Relaxed structures from a DFT study of interstitial H near the interface of orthorhombic HfO2(100) on amorphous SiO2

They can include metastable forms and reference structures, such as a clean host or a free molecule. Learned potentials proposed many of the starting structures, and made any amorphous part.

A periodic cell (HHf50O174Si37, charge -1), relaxed in r2SCAN:
262
Lattice="11.2608 0 0 0.0512 11.2991 0 0 0 25.829" pbc="T T T"
O 2.79 6.048 0.05
O 10.899 10.425 0.031
O 6.67 1.16 0.175
O 4.561 7.88 0.169
O 9.243 1.982 0.307
O 0.308 6.768 0.301
O 7.07 8.787 0.322
O 4.828 4.279 0.501
O 2.604 11.204 0.514
Hf 2.388 1.924 0.915
Hf 9.031 4.144 0.952
Hf 1.038 4.979 0.973
Hf 0.047 8.684 1.009
Hf 4.519 6.067 1.248
Hf 6.753 10.734 1.233
Hf 3.35 9.461 1.273
Hf 10.447 0.674 1.38
Hf 5.813 2.863 1.366
Hf 8.195 7.419 1.39
O 10.824 3.695 1.845
O 8.698 10.729 1.755
O 4.197 1.678 1.855
O 6.471 6.269 1.854
O 1.81 8.357 2.04
O 7.629 3.355 2.407
O 5.281 10.097 2.405
O 0.93 1.144 2.505
O 1.976 3.452 2.461
O 9.912 7.924 2.508
O 3.204 5.601 2.635
O 8.801 5.624 2.568
O 11.012 10.219 2.627
O 6.446 1.034 2.731
O 4.138 7.901 2.702
O 0.699 6.056 2.984
O 7.474 8.628 3.025
O 9.732 1.642 3.143
O 5.28 3.959 3.121
O 2.984 10.652 3.073
Hf 4.597 0.558 3.618
Hf 0.229 2.87 3.619
Hf 6.981 5.123 3.629
Hf 9.238 9.69 3.637
Hf 2.391 7.303 3.678
Hf 7.905 1.823 3.999
Hf 3.392 4.066 3.995
Hf 10.233 6.324 3.98
Hf 5.625 8.575 3.962
Hf 1.196 10.885 3.995
O 3.435 1.97 4.481
O 10.243 4.243 4.521
O 5.765 6.507 4.497
O 1.232 8.781 4.548
O 8.039 11.056 4.532
O 9.507 8.111 5.038
O 5.013 10.326 5.021
O 0.46 1.321 5.055
O 7.249 3.583 5.053
O 2.723 5.786 5.127
O 1.633 3.551 5.23
O 8.395 5.84 5.194
O 10.643 10.372 5.23
O 6.097 1.308 5.299
O 3.891 8.054 5.273
O 4.618 4.251 5.75
O 0.145 6.527 5.724
O 6.874 8.796 5.715
O 2.415 11.064 5.743
O 9.07 2.03 5.784
Hf 0.04 8.623 6.242
Hf 2.264 1.814 6.277
Hf 9.036 4.097 6.262
Hf 4.532 6.324 6.278
Hf 6.8 10.864 6.255
Hf 10.287 0.648 6.596
Hf 5.81 2.883 6.645
Hf 1.318 5.122 6.646
Hf 8.067 7.414 6.571
Hf 3.603 9.652 6.601
O 6.374 6.212 7.117
O 1.877 8.527 7.149
O 4.084 1.744 7.197
O 10.863 3.953 7.166
O 8.607 10.786 7.168
O 0.797 1.139 7.596
O 9.835 7.938 7.636
O 5.365 10.211 7.643
O 7.58 3.438 7.713
O 3.111 5.645 7.693
O 8.727 5.671 7.817
O 10.967 10.18 7.795
O 6.48 1.156 7.942
O 1.955 3.381 7.927
O 4.235 7.949 7.857
O 9.709 1.732 8.439
O 5.211 3.945 8.432
O 0.731 6.234 8.355
O 7.473 8.525 8.351
O 3.042 10.779 8.383
Hf 4.7 0.644 8.931
Hf 0.154 2.874 8.929
Hf 6.897 5.208 8.888
Hf 2.467 7.404 8.862
Hf 9.162 9.705 8.855
Hf 1.188 10.787 9.123
Hf 10.138 6.41 9.166
Hf 7.868 1.926 9.32
Hf 3.386 4.032 9.33
Hf 5.65 8.674 9.274
O 5.638 6.573 9.683
O 1.172 8.727 9.654
O 10.246 4.331 9.822
O 3.49 1.952 9.981
O 8.2 11.211 9.95
O 0.607 1.219 10.09
O 2.684 5.816 10.25
O 9.532 8.145 10.229
O 5.105 10.433 10.239
O 10.636 10.345 10.334
O 7.241 3.704 10.392
O 8.345 5.959 10.376
O 3.835 8.171 10.529
O 6.123 1.453 10.587
O 1.561 3.528 10.618
O 4.6 4.289 11.047
O 11.225 6.541 11.019
O 6.93 8.91 10.97
O 9.071 2.195 11.148
O 2.215 10.804 11.105
Hf 4.414 6.382 11.426
Hf 0.102 8.64 11.422
Hf 2.14 1.544 11.487
Hf 8.98 4.259 11.467
Hf 6.687 10.922 11.632
Hf 9.912 0.404 11.651
Hf 1.194 5.248 11.835
Hf 8.181 7.537 11.828
Hf 5.861 3.034 12.067
O 6.336 6.327 12.145
O 1.79 8.208 12.294
Hf 3.316 9.476 12.274
O 10.776 3.967 12.514
O 0.255 1.46 12.58
O 8.413 11.02 12.573
O 2.978 5.769 12.813
O 3.44 0.968 12.933
O 9.847 8.155 12.88
O 10.947 10.288 12.915
O 8.735 5.779 12.957
O 5.157 10.329 13.049
O 6.059 1.249 13.089
O 7.423 3.77 13.193
O 4.577 7.702 13.158
O 1.858 3.243 13.259
Si 0.243 2.84 13.396
O 4.505 3.385 13.561
Si 6.06 7.188 13.56
O 7.256 8.223 13.553
Si 4.766 0.485 13.741
O 0.77 5.818 13.771
Si 10.307 9.255 14.004
Si 7.771 5.116 14.106
O 2.718 9.833 14.167
Si 2.256 6.081 14.303
Si 3.134 3.469 14.364
O 6.44 5.96 14.602
O 10.938 2.595 14.844
O 0.318 8.694 14.815
O 9.191 9.606 15.129
O 2.861 4.842 15.163
O 2.543 7.393 15.171
Si 1.894 8.882 15.158
O 4.752 0.64 15.371
O 8.675 4.93 15.429
O 2.836 2.304 15.457
O 0.388 0.216 15.981
Si 11.013 1.677 16.172
Si 4.093 1.794 16.331
O 9.511 7.317 16.348
O 5.044 3.121 16.48
O 9.477 1.461 16.63
Si 9.412 5.733 16.635
Si 9.207 8.897 16.602
O 1.835 9.452 16.695
O 10.804 4.964 16.95
O 7.495 3.055 17.249
Si 0.603 10.387 17.164
O 0.563 2.559 17.255
O 7.781 9.071 17.414
O 10.45 9.589 17.407
Si 6.033 3.565 17.678
O 3.692 1.364 17.848
Si 8.667 2.144 17.848
Si 11.08 3.77 18.027
O 8.649 5.571 18.032
O 6.098 5.148 18.052
O 0.969 11.19 18.526
O 9.725 3.091 18.645
O 7.983 0.985 18.73
Si 7.347 5.762 18.925
Si 7.073 8.85 18.889
O 5.569 2.753 18.995
O 0.766 4.292 19.194
O 5.462 8.999 19.198
Si 4.271 1.843 19.307
O 7.302 7.316 19.304
O 1.265 6.888 19.614
O 7.806 9.892 19.882
Si 8.429 0.054 19.971
Si 0.35 10.905 19.998
O 10.061 11.251 19.96
O 4.733 0.543 20.123
O 0.518 9.328 20.213
O 3.316 2.685 20.324
O 7.507 4.933 20.291
Si 1.167 5.402 20.261
O 3.069 8.686 20.407
Si 1.543 8.165 20.584
Si 4.676 8.744 20.623
O 2.627 5.107 20.868
O 0.959 0.472 21.168
O 5.104 4.401 21.173
O 8.012 0.781 21.324
Si 3.589 3.923 21.372
O 5.145 7.391 21.38
O 0.092 5.425 21.482
Si 6.642 4.575 21.603
Si 4.674 0.175 21.708
O 5.047 9.899 21.698
O 1.121 7.736 22.09
O 7.24 3.205 22.179
O 3.248 0.462 22.335
Si 7.243 1.622 22.431
O 5.743 1.047 22.544
Si 1.676 0.677 22.601
O 6.704 5.779 22.691
Si 0.431 6.403 22.738
O 3.393 3.65 22.95
Si 5.529 6.883 22.876
O 1.396 2.168 23.162
O 1.612 5.756 23.636
O 4.278 6.185 23.626
O 10.383 6.661 23.633
O 1.277 10.908 23.709
O 8.072 1.416 23.802
O 6.032 8.131 23.794
Si 2.525 2.901 24.106
H 2.673 7.991 24.115
Si 2.85 6.569 24.331
O 3.426 1.901 24.963
Si 10.122 6.436 25.24
Si 5.705 8.757 25.242
Si 7.868 1.979 25.277
Si 1.226 10.861 25.342
O 1.829 3.621 25.457
O 10.592 4.782 25.516
O 7.375 3.486 25.589
O 1.698 9.237 25.642
O 5.203 10.249 25.553
O 0.664 1.186 25.787
O 8.569 5.918 25.796
O 9.62 8.008 25.767

A periodic cell (HHf50O174Si37, charge +1), relaxed in HSE06:
262
Lattice="11.2608 0 0 0.0512 11.2991 0 0 0 25.829" pbc="T T T"
O 9.638 7.984 0.007
O 11.162 10.21 0.041
O 2.818 6.01 0.061
O 6.719 1.095 0.153
O 4.687 7.786 0.215
O 9.274 1.926 0.301
O 0.346 6.777 0.27
O 7.131 8.819 0.285
O 4.852 4.201 0.448
O 2.443 10.856 0.357
Hf 2.403 1.854 0.969
Hf 9.063 4.131 0.956
Hf 1.064 4.964 0.954
Hf 4.568 5.964 1.232
Hf 11.266 8.559 1.198
Hf 6.828 10.719 1.268
Hf 10.425 0.616 1.437
Hf 5.869 2.829 1.354
Hf 8.177 7.395 1.395
Hf 3.632 9.512 1.371
O 8.767 10.707 1.73
O 4.229 1.604 1.802
O 1.931 8.44 1.782
O 10.857 3.723 1.858
O 6.497 6.234 1.851
O 7.669 3.347 2.416
O 2.009 3.413 2.435
O 0.959 1.097 2.454
O 9.884 7.917 2.548
O 5.361 10.105 2.475
O 3.208 5.594 2.607
O 8.821 5.622 2.569
O 6.485 1.048 2.717
O 4.168 7.926 2.722
O 11.005 10.198 2.67
O 0.713 6.173 2.904
O 7.491 8.649 2.998
O 3.05 10.705 3.032
O 9.777 1.631 3.106
O 5.298 3.974 3.062
Hf 0.263 2.858 3.619
Hf 7.015 5.111 3.639
Hf 2.412 7.305 3.615
Hf 4.665 0.583 3.671
Hf 9.246 9.668 3.715
Hf 7.939 1.836 4.019
Hf 3.427 4.081 4.001
Hf 10.254 6.298 4.011
Hf 5.671 8.564 4.024
Hf 1.248 10.866 4.001
O 3.485 1.995 4.463
O 10.307 4.245 4.51
O 5.82 6.515 4.496
O 1.266 8.773 4.468
O 8.074 11.077 4.523
O 0.51 1.306 5.019
O 7.28 3.58 5.049
O 9.541 8.092 5.045
O 5.053 10.341 5.041
O 2.752 5.824 5.08
O 1.675 3.557 5.205
O 8.446 5.823 5.199
O 10.697 10.354 5.242
O 6.143 1.317 5.282
O 3.948 8.064 5.279
O 4.65 4.267 5.717
O 0.194 6.533 5.694
O 6.945 8.818 5.7
O 2.464 11.065 5.707
O 9.131 2.038 5.75
Hf 2.297 1.816 6.277
Hf 9.067 4.09 6.288
Hf 4.557 6.333 6.288
Hf 0.081 8.61 6.259
Hf 6.832 10.879 6.287
Hf 10.32 0.643 6.614
Hf 1.354 5.127 6.647
Hf 8.094 7.405 6.602
Hf 3.641 9.656 6.621
Hf 5.829 2.894 6.661
O 6.404 6.22 7.112
O 1.913 8.539 7.124
O 4.118 1.747 7.178
O 10.9 3.975 7.157
O 8.648 10.796 7.163
O 0.832 1.145 7.574
O 9.877 7.937 7.624
O 5.407 10.211 7.648
O 7.608 3.441 7.7
O 3.135 5.657 7.666
O 8.75 5.675 7.818
O 10.998 10.184 7.797
O 6.506 1.166 7.927
O 1.987 3.388 7.905
O 4.26 7.957 7.855
O 0.765 6.248 8.328
O 7.511 8.529 8.333
O 9.744 1.751 8.407
O 5.236 3.954 8.408
O 3.074 10.793 8.363
Hf 4.734 0.644 8.942
Hf 0.19 2.878 8.93
Hf 6.926 5.204 8.902
Hf 2.499 7.405 8.869
Hf 9.199 9.701 8.868
Hf 1.225 10.782 9.138
Hf 10.177 6.398 9.178
Hf 7.906 1.92 9.333
Hf 3.414 4.021 9.344
Hf 5.685 8.672 9.288
O 1.206 8.732 9.641
O 5.678 6.579 9.676
O 10.28 4.332 9.814
O 8.247 11.219 9.939
O 3.524 1.956 9.973
O 0.642 1.224 10.075
O 2.723 5.815 10.233
O 9.567 8.139 10.217
O 5.142 10.437 10.232
O 10.671 10.343 10.335
O 7.277 3.701 10.381
O 8.384 5.951 10.377
O 3.873 8.17 10.514
O 6.162 1.451 10.579
O 1.604 3.53 10.598
O 6.977 8.923 10.948
O 4.639 4.295 11.029
O 11.268 6.541 11.001
O 9.109 2.197 11.127
O 2.25 10.809 11.094
Hf 4.442 6.385 11.423
Hf 0.129 8.636 11.424
Hf 2.166 1.541 11.491
Hf 9.006 4.258 11.477
Hf 6.706 10.924 11.646
Hf 9.941 0.403 11.657
Hf 1.228 5.248 11.839
Hf 8.206 7.534 11.83
Hf 5.885 3.036 12.08
O 6.361 6.342 12.136
O 1.821 8.208 12.273
Hf 3.339 9.474 12.295
O 10.813 3.969 12.496
O 0.286 1.468 12.568
O 8.433 11.043 12.565
O 3.01 5.776 12.806
O 3.461 0.967 12.929
O 9.874 8.152 12.864
O 10.959 10.281 12.909
O 8.756 5.78 12.96
O 6.073 1.254 13.085
O 4.603 7.714 13.14
O 5.178 10.343 13.052
O 1.887 3.251 13.243
O 7.448 3.785 13.183
Si 0.275 2.846 13.389
O 4.522 3.386 13.546
O 7.275 8.236 13.531
Si 6.083 7.201 13.552
Si 4.784 0.497 13.75
O 0.808 5.819 13.757
Si 10.323 9.247 14.001
Si 7.788 5.129 14.112
O 2.729 9.83 14.166
Si 2.286 6.087 14.299
Si 3.157 3.476 14.36
O 6.454 5.976 14.587
O 10.964 2.609 14.829
O 0.334 8.688 14.805
O 9.2 9.587 15.113
O 2.891 4.85 15.151
O 2.563 7.399 15.166
Si 1.905 8.882 15.16
O 4.765 0.66 15.375
O 2.848 2.312 15.444
O 8.666 4.949 15.448
O 0.369 0.235 15.977
Si 11.003 1.7 16.162
Si 4.094 1.808 16.336
O 9.484 7.32 16.387
O 5.03 3.14 16.491
O 9.456 1.51 16.581
Si 9.198 8.905 16.597
Si 9.386 5.739 16.674
O 1.829 9.469 16.686
O 10.779 4.976 16.987
Si 0.589 10.397 17.142
O 0.542 2.574 17.256
O 7.465 3.065 17.264
O 7.776 9.116 17.399
O 10.444 9.596 17.39
Si 6.011 3.587 17.692
O 3.679 1.383 17.85
Si 8.649 2.15 17.82
Si 11.05 3.767 18.042
O 6.078 5.164 18.076
O 8.622 5.56 18.071
O 0.935 11.189 18.513
O 9.7 3.076 18.644
O 7.998 0.96 18.679
Si 7.316 5.792 18.949
Si 7.058 8.885 18.859
O 5.532 2.787 19.01
O 5.441 9.031 19.146
O 0.716 4.271 19.236
Si 4.249 1.862 19.307
O 7.286 7.355 19.272
O 1.275 6.857 19.633
O 7.76 9.92 19.883
Si 8.408 0.068 19.953
Si 0.318 10.876 19.969
O 10.036 11.221 20.005
O 4.725 0.563 20.117
O 0.506 9.302 20.184
Si 1.127 5.381 20.288
O 3.292 2.665 20.359
O 7.437 5.02 20.356
O 3.062 8.686 20.391
Si 1.544 8.157 20.556
Si 4.672 8.768 20.566
O 2.55 5.058 20.953
O 0.961 0.43 21.138
O 5.042 4.407 21.218
O 7.987 0.865 21.269
O 5.17 7.427 21.328
Si 3.545 3.894 21.415
O 0.042 5.471 21.502
Si 6.572 4.615 21.648
Si 4.683 0.179 21.687
O 5.032 9.905 21.665
O 1.135 7.773 22.097
O 7.184 3.249 22.224
O 3.253 0.434 22.341
Si 7.229 1.659 22.409
Si 1.683 0.647 22.542
O 5.745 1.038 22.545
Si 0.392 6.451 22.736
O 6.566 5.794 22.773
Si 5.463 6.976 22.85
O 3.369 3.604 23.007
O 1.366 2.101 23.172
O 4.108 6.457 23.563
O 10.353 6.715 23.644
O 1.557 5.843 23.683
O 1.263 10.841 23.661
O 8.086 1.43 23.769
O 6.015 8.21 23.77
H 2.072 8.681 23.757
Si 2.5 2.818 24.126
Si 2.749 6.661 24.414
O 2.395 8.262 24.564
O 3.303 1.719 24.972
Si 10.133 6.437 25.243
Si 1.134 11.065 25.245
Si 7.906 1.942 25.259
Si 5.738 8.727 25.258
O 1.871 3.553 25.498
O 10.622 4.79 25.519
O 7.404 3.435 25.622
O 5.154 10.179 25.697
O 0.59 1.225 25.769
O 8.59 5.898 25.799

A periodic cell (HHf50O174Si37, net moment 1 μB), relaxed in HSE06:
262
Lattice="11.2608 0 0 0.0512 11.2991 0 0 0 25.829" pbc="T T T"
O 2.805 5.955 0.049
O 10.884 10.387 0.094
O 6.697 1.099 0.168
O 4.583 7.816 0.18
O 9.248 1.959 0.301
O 0.311 6.736 0.32
O 7.082 8.806 0.309
O 4.855 4.233 0.469
O 2.412 10.971 0.482
Hf 2.368 1.812 0.917
Hf 9.041 4.117 0.956
Hf 1.054 4.93 0.971
Hf 11.285 8.635 1.056
Hf 4.545 6.001 1.237
Hf 6.809 10.724 1.282
Hf 10.442 0.664 1.408
Hf 5.83 2.831 1.363
Hf 8.192 7.399 1.386
Hf 3.571 9.531 1.383
O 4.207 1.603 1.818
O 8.724 10.742 1.782
O 10.832 3.694 1.86
O 6.483 6.255 1.851
O 1.894 8.443 1.877
O 7.64 3.349 2.414
O 1.987 3.419 2.448
O 0.938 1.12 2.49
O 9.91 7.926 2.497
O 5.329 10.1 2.468
O 3.203 5.6 2.614
O 8.806 5.625 2.571
O 6.464 1.043 2.734
O 4.161 7.915 2.717
O 11.012 10.206 2.652
O 0.716 6.115 2.953
O 7.488 8.642 3.002
O 9.754 1.649 3.147
O 5.28 3.964 3.084
O 3.035 10.694 3.078
Hf 0.244 2.86 3.628
Hf 6.997 5.111 3.632
Hf 2.386 7.31 3.616
Hf 4.638 0.587 3.67
Hf 9.251 9.679 3.67
Hf 7.929 1.826 4.017
Hf 3.399 4.078 3.994
Hf 10.244 6.313 3.989
Hf 5.658 8.56 4.011
Hf 1.217 10.872 3.999
O 3.466 1.995 4.482
O 10.281 4.253 4.522
O 5.801 6.511 4.5
O 1.254 8.775 4.505
O 8.064 11.066 4.539
O 0.49 1.31 5.043
O 9.53 8.097 5.029
O 5.042 10.335 5.04
O 7.267 3.581 5.051
O 2.736 5.817 5.093
O 1.656 3.556 5.221
O 8.422 5.831 5.196
O 10.677 10.36 5.238
O 6.121 1.313 5.297
O 3.932 8.062 5.279
O 4.633 4.264 5.727
O 0.167 6.533 5.708
O 6.919 8.808 5.708
O 2.444 11.068 5.726
O 9.103 2.039 5.775
Hf 0.063 8.611 6.249
Hf 2.28 1.814 6.281
Hf 9.053 4.095 6.276
Hf 4.54 6.327 6.28
Hf 6.82 10.871 6.276
Hf 10.303 0.643 6.609
Hf 1.334 5.128 6.642
Hf 8.083 7.404 6.586
Hf 3.623 9.653 6.612
Hf 5.815 2.893 6.655
O 6.388 6.221 7.116
O 1.896 8.537 7.136
O 4.101 1.752 7.193
O 10.882 3.971 7.166
O 8.63 10.797 7.174
O 0.812 1.144 7.587
O 9.854 7.939 7.625
O 5.386 10.211 7.648
O 7.59 3.443 7.705
O 3.118 5.655 7.673
O 8.736 5.675 7.817
O 10.983 10.181 7.796
O 6.49 1.164 7.936
O 1.969 3.386 7.916
O 4.244 7.955 7.859
O 0.748 6.246 8.338
O 7.494 8.529 8.339
O 9.728 1.746 8.423
O 5.222 3.957 8.415
O 3.059 10.79 8.372
Hf 4.716 0.642 8.936
Hf 0.172 2.875 8.928
Hf 6.91 5.205 8.893
Hf 2.481 7.404 8.864
Hf 9.182 9.699 8.862
Hf 1.207 10.781 9.132
Hf 10.159 6.399 9.172
Hf 7.888 1.921 9.326
Hf 3.399 4.022 9.337
Hf 5.669 8.672 9.28
O 1.191 8.73 9.648
O 5.661 6.579 9.68
O 10.268 4.333 9.822
O 3.513 1.955 9.982
O 8.234 11.217 9.951
O 0.629 1.22 10.08
O 2.707 5.813 10.237
O 9.552 8.136 10.22
O 5.13 10.435 10.233
O 10.656 10.34 10.334
O 7.261 3.7 10.382
O 8.367 5.951 10.376
O 3.856 8.17 10.522
O 6.148 1.45 10.584
O 1.587 3.526 10.608
O 4.623 4.294 11.033
O 11.251 6.539 11.006
O 6.959 8.919 10.955
O 9.091 2.197 11.133
O 2.237 10.806 11.098
Hf 4.428 6.382 11.421
Hf 0.113 8.634 11.421
Hf 2.151 1.538 11.49
Hf 8.993 4.254 11.472
Hf 6.694 10.922 11.642
Hf 9.919 0.401 11.65
Hf 1.209 5.242 11.835
Hf 8.19 7.532 11.825
Hf 5.87 3.031 12.068
O 6.348 6.337 12.138
O 1.803 8.208 12.282
Hf 3.324 9.47 12.287
O 10.793 3.963 12.509
O 0.267 1.462 12.568
O 8.418 11.04 12.573
O 2.991 5.769 12.804
O 3.442 0.964 12.937
O 9.856 8.151 12.867
O 10.943 10.281 12.909
O 8.741 5.776 12.957
O 5.161 10.337 13.049
O 6.056 1.25 13.085
O 4.588 7.704 13.145
O 7.43 3.779 13.18
O 1.87 3.241 13.253
Si 0.258 2.836 13.393
O 4.509 3.382 13.546
O 7.262 8.229 13.537
Si 6.07 7.195 13.552
Si 4.769 0.49 13.747
O 0.791 5.81 13.759
Si 10.309 9.247 13.999
Si 7.772 5.121 14.103
O 2.72 9.823 14.169
Si 2.272 6.078 14.295
Si 3.146 3.469 14.358
O 6.442 5.968 14.589
O 10.955 2.583 14.836
O 0.32 8.688 14.804
O 9.19 9.59 15.117
O 2.88 4.844 15.151
O 2.547 7.389 15.163
Si 1.893 8.874 15.155
O 4.755 0.647 15.375
O 8.656 4.931 15.434
O 2.849 2.312 15.454
O 0.372 0.214 15.996
Si 11.012 1.682 16.174
Si 4.096 1.799 16.337
O 9.48 7.308 16.356
O 5.052 3.117 16.491
O 9.472 1.488 16.617
Si 9.388 5.727 16.646
Si 9.188 8.889 16.592
O 1.82 9.443 16.689
O 10.782 4.963 16.954
Si 0.582 10.367 17.154
O 0.559 2.567 17.254
O 7.49 3.053 17.28
O 7.766 9.088 17.398
O 10.435 9.567 17.397
Si 6.028 3.56 17.698
O 3.677 1.383 17.852
Si 8.674 2.146 17.851
Si 11.075 3.775 18.026
O 8.633 5.561 18.047
O 6.087 5.139 18.073
O 0.934 11.142 18.529
O 8.015 0.97 18.723
O 9.732 3.087 18.652
Si 7.332 5.771 18.935
Si 7.057 8.863 18.867
O 5.554 2.75 19.011
O 0.763 4.314 19.186
O 5.448 9.019 19.181
Si 4.25 1.851 19.313
O 7.282 7.33 19.272
O 1.276 6.897 19.67
O 7.78 9.894 19.875
Si 8.416 0.045 19.977
Si 0.336 10.9 20.008
O 10.042 11.199 20.02
O 4.686 0.542 20.125
O 7.484 4.981 20.325
Si 1.157 5.397 20.276
O 0.551 9.348 20.33
O 3.319 2.686 20.358
O 3.083 8.675 20.444
Si 1.565 8.164 20.643
Si 4.69 8.765 20.613
O 2.585 5.073 20.936
O 0.958 0.563 21.094
O 5.082 4.432 21.196
O 7.968 0.798 21.307
Si 3.585 3.913 21.415
O 5.194 7.423 21.364
O 0.06 5.433 21.479
Si 6.619 4.6 21.626
Si 4.641 0.183 21.707
O 5.045 9.916 21.698
O 7.208 3.222 22.191
O 1.169 7.708 22.165
O 3.207 0.422 22.347
Si 7.21 1.637 22.418
Si 1.638 0.729 22.538
O 5.707 1.065 22.538
O 6.664 5.79 22.736
Si 0.423 6.364 22.75
Si 5.517 6.927 22.866
O 3.443 3.616 23.004
O 1.395 2.212 23.126
O 4.215 6.28 23.577
O 1.119 10.979 23.615
O 1.584 5.683 23.656
O 10.389 6.648 23.651
O 8.05 1.417 23.784
O 6.008 8.173 23.799
Si 2.533 2.85 24.119
H 1.449 8.73 24.307
Si 2.802 6.533 24.355
O 3.349 1.752 24.951
O 1.462 9.112 25.191
Si 1.092 10.867 25.241
Si 7.877 1.949 25.268
Si 10.134 6.401 25.253
Si 5.696 8.733 25.27
O 1.865 3.543 25.493
O 10.606 4.752 25.519
O 7.371 3.442 25.614
O 5.12 10.19 25.684
O 0.619 1.165 25.757
O 8.584 5.887 25.806
O 9.627 7.972 25.776
